Calculated properties

cotunnite (PbCl2) (Pnma), electrons by HSE06 with spin–orbit coupling → Seebeck coefficient at 300 K (doping 1e+18 per cm³) -685 μV/K, Seebeck coefficient at 300 K (doping 1e+19 per cm³) -487 μV/K, Seebeck coefficient at 300 K (doping 1e+20 per cm³) -293 μV/K, Seebeck coefficient at 300 K (doping 1e+21 per cm³) -125 μV/K
CdZnSe2 (Cm), at 300 K by r2SCAN+rVV10 → cubic forces at classical thermal displacements percent of harmonic 23, four phonon percent of heat carrying phonons scattering 20, tunnelling percent of conductivity 2
BaLaAuTeSe2 (Cmcm, no. 63), conduction electrons by r2SCAN with spin–orbit coupling → highest power factor over relaxation time (300 K) 6.8 ×10¹⁰ W/(m K² s), highest power factor over relaxation time (600 K) 17 ×10¹⁰ W/(m K² s), highest power factor over relaxation time (900 K) 26 ×10¹⁰ W/(m K² s)
KEuPdO3 (C2/m, no. 12) by DFT-r2SCAN (remark: without LO-TO splitting) → top optical phonon 670 cm-1
Mg3TeSe2 (Cc) by r2SCAN+rVV10 → rms displacement along one axis at 0 K (Mg) 0.062 Å, rms displacement along one axis at 0 K (Te) 0.043 Å, rms displacement along one axis at 0 K (Se) 0.047 Å
SrY2Si2S8 (Cc, no. 9), hole carriers by r2SCAN with spin–orbit coupling (remark: The holes are so heavy that they may hop rather than move in bands, which the calculation assumes) → Seebeck coefficient at 600 K (doping 1e+18 per cm³) 743 μV/K, Seebeck coefficient at 600 K (doping 1e+19 per cm³) 545 μV/K, Seebeck coefficient at 600 K (doping 1e+20 per cm³) 346 μV/K, Seebeck coefficient at 600 K (doping 1e+21 per cm³) 148 μV/K
Na2Hf(OH)6 (R-3, no. 148) by r2SCAN and r2SCAN+rVV10 (remark: has imaginary modes) → electronic permittivity 2.60, refractive index 1.61, birefringence 0.020, reflectance below the gap 0.055, electronic polarisability 11.7 Å³ per formula unit, highest polar longitudinal frequency 3802 cm-1
VOF (P21) by r2SCAN+U and HSE06 (remark: signs depend on the cell's orientation) → piezoelectric strain coefficient (d14) -0.7 pC/N, piezoelectric strain coefficient (d16) -0.3 pC/N, piezoelectric strain coefficient (d21) 0.5 pC/N, piezoelectric strain coefficient (d22) -1.0 pC/N, piezoelectric strain coefficient (d23) 0.4 pC/N, piezoelectric strain coefficient (d25) -0.3 pC/N
Ca(HSeO3)2·H2O (P-1, no. 2), hole carriers by r2SCAN with spin–orbit coupling (remark: The holes are so heavy that they may hop rather than move in bands, which the calculation assumes) → Seebeck coefficient at 300 K (doping 1e+18 per cm³) 734 μV/K, Seebeck coefficient at 300 K (doping 1e+19 per cm³) 536 μV/K, Seebeck coefficient at 300 K (doping 1e+20 per cm³) 337 μV/K, Seebeck coefficient at 300 K (doping 1e+21 per cm³) 135 μV/K
Cu2InAlS4 (I-42m, no. 121), at 300 kelvin by DFT-r2SCAN → frequency below which heat is carried (50%) 32 cm-1, frequency below which heat is carried (90%) 63 cm-1
Sr5Ga6O14 (P21/c, no. 14) by DFT-HSE06 → electronic permittivity 3.13, refractive index 1.77, birefringence 0.011, reflectance below the gap 0.077, electronic polarisability 36.0 Å³ per formula unit
L12 NbRh3 by DFT-r2SCAN → phonon-limited resistivity at 300 K 9 μΩ cm
GaNbF6 (R-3, no. 148), hole carriers by r2SCAN with spin–orbit coupling → Seebeck coefficient at 300 K (doping 1e+18 per cm³) 665 μV/K, Seebeck coefficient at 300 K (doping 1e+19 per cm³) 467 μV/K, Seebeck coefficient at 300 K (doping 1e+20 per cm³) 274 μV/K, Seebeck coefficient at 300 K (doping 1e+21 per cm³) 112 μV/K
MgHgSe2 (R3m, no. 160) by r2SCAN+rVV10 → mean on site force constant (Mg) 93 N/m, mean on site force constant (Hg) 72 N/m, mean on site force constant (Se) 111 N/m
NbSiO4 (I41/amd, no. 141), at 300 kelvin by DFT-r2SCAN → median free path (heat carriers) 58 nm, median speed (heat carriers) 4.6 km/s, median lifetime (heat carriers) 12 ps
Ca4MgAl2Si3O14 (P1, no. 1) by DFT-r2SCAN (remark: signs depend on the cell's orientation) → piezoelectric strain coefficient (d21) 1.4 pC/N, piezoelectric strain coefficient (d22) -0.7 pC/N, piezoelectric strain coefficient (d23) -0.1 pC/N, piezoelectric strain coefficient (d24) -1.1 pC/N, piezoelectric strain coefficient (d25) 2.3 pC/N, piezoelectric strain coefficient (d26) 7.4 pC/N